Simulation summary

r2SCAN gives HfZr2Ni2Pt2As4 [Pm] a 5d orbital population per Hf atom (occupied states) of 3.0, an occupied Hf 5d band center relative to the Fermi level of -3.47 eV, a 4d orbital population per Zr atom (occupied states) of 3.1, an occupied Zr 4d band center relative to the Fermi level of -3.11 eV, a 3d orbital population per Ni atom (occupied states) of 8.9 and an occupied Ni 3d band center relative to the Fermi level of -2.39 eV.
r²SCAN+U predicts that ludwigite-type Ni₂MnO₂(BO₃) has a 2p orbital population per O atom (occupied states) of 5.1 and a band center ε_2p − E_VBM of occupied O states of -4.20 eV.
r²SCAN+U gives Ca₂MnInO₅ [P2₁] a 3d orbital population per Mn atom (occupied states) of 5.0, a band center ε_3d − E_VBM of occupied Mn states of -3.23 eV, a 5s orbital population per In atom (occupied states) of 0.6, a band center ε_5s − E_VBM of occupied In states of -5.49 eV, a 5p orbital population per In atom (occupied states) of 0.7 and a band center ε_5p − E_VBM of occupied In states of -3.72 eV.
r²SCAN+rVV10 gives Ba₂LaAl₂P₄ [C2/m] a 5p orbital population per Ba atom (occupied states) of 6.0, an occupied Ba 5p band center relative to the Fermi level of -14.66 eV, a 5d orbital population per La atom (occupied states) of 2.1, a 4f orbital population per La atom (occupied states) of 0.2, an occupied La 4f band center relative to the Fermi level of -2.60 eV and a 3p orbital population per Al atom (occupied states) of 1.9.
r2SCAN predicts that BaAlGe₃ [Fmm2] has a 4p orbital population per Ge atom (occupied states) of 2.9 and an occupied Ge 4p band center relative to the Fermi level of -3.22 eV.
r²SCAN+rVV10 gives C₁₁H₈F₇N₂O₃PS [Pc] a 2p orbital population per F atom (occupied states) of 5.3 and a band center ε_2p − E_VBM of occupied F states of -4.97 eV.
r²SCAN+rVV10 gives C₈H₈O₄W [Aea2] a 2p orbital population per O atom (occupied states) of 4.4 and a band center ε_2p − E_VBM of occupied O states of -6.23 eV.
r2SCAN gives TiPd2In2 [Pmmn] a 3d orbital population per Ti atom (occupied states) of 2.7, an occupied Ti 3d band center relative to the Fermi level of -1.83 eV, a 4d orbital population per Pd atom (occupied states) of 9.3, an occupied Pd 4d band center relative to the Fermi level of -3.64 eV, a 5s orbital population per In atom (occupied states) of 1.1 and an occupied In 5s band center relative to the Fermi level of -5.87 eV.
r2SCAN predicts that La₄AgGaO [Cmcm] has a 5d orbital population per La atom (occupied states) of 2.0, an occupied La 5d band center relative to the Fermi level of -1.67 eV, a 4f orbital population per La atom (occupied states) of 0.1, an occupied La 4f band center relative to the Fermi level of -2.00 eV, a 4d orbital population per Ag atom (occupied states) of 9.7 and an occupied Ag 4d band center relative to the Fermi level of -5.09 eV.
r2SCAN gives Mn4Ni15Ga [P4/mmm] a 4p orbital population per Ga atom (occupied states) of 2.6 and an occupied Ga 4p band center relative to the Fermi level of -4.34 eV.
r2SCAN gives La₂Pd₃PtIn₂ [P3m1] a 5d orbital population per La atom (occupied states) of 2.1, an occupied La 5d band center relative to the Fermi level of -2.57 eV, a 4f orbital population per La atom (occupied states) of 0.2, an occupied La 4f band center relative to the Fermi level of -2.37 eV, a 4d orbital population per Pd atom (occupied states) of 9.3 and an occupied Pd 4d band center relative to the Fermi level of -3.11 eV.
r2SCAN gives AuAlS₂ [P2/c] a 5d orbital population per Au atom (occupied states) of 9.6, a band center ε_5d − E_VBM of occupied Au states of -3.58 eV, a 3p orbital population per Al atom (occupied states) of 1.7, a 3p orbital population per S atom (occupied states) of 4.7 and a band center ε_3p − E_VBM of occupied S states of -4.01 eV.
r2SCAN predicts that Ca2Pt2Sn [Immm] has a 5d orbital population per Pt atom (occupied states) of 9.3, an occupied Pt 5d band center relative to the Fermi level of -3.18 eV, a 5s orbital population per Sn atom (occupied states) of 1.6, an occupied Sn 5s band center relative to the Fermi level of -7.68 eV, a 5p orbital population per Sn atom (occupied states) of 3.4 and an occupied Sn 5p band center relative to the Fermi level of -2.85 eV.
r²SCAN+rVV10 predicts that C11H11NO5 [P-1] has a 2p orbital population per N atom (occupied states) of 1.9 and a band center ε_2p − E_VBM of occupied N states of -7.37 eV.
r2SCAN predicts that Ti₃NiPt₂Ga₂Al [Amm2] has a 3d orbital population per Ti atom (occupied states) of 2.8, an occupied Ti 3d band center relative to the Fermi level of -2.33 eV, a 3d orbital population per Ni atom (occupied states) of 8.9, an occupied Ni 3d band center relative to the Fermi level of -2.52 eV, a 5d orbital population per Pt atom (occupied states) of 8.9 and an occupied Pt 5d band center relative to the Fermi level of -4.43 eV.
r²SCAN+U gives NaZnVF6 [P-31c] a 3d orbital population per Zn atom (occupied states) of 10, a band center ε_3d − E_VBM of occupied Zn states of -5.00 eV, a 3d orbital population per V atom (occupied states) of 2.9, a band center ε_3d − E_VBM of occupied V states of -2.27 eV, a 2p orbital population per F atom (occupied states) of 5.7 and a band center ε_2p − E_VBM of occupied F states of -4.68 eV.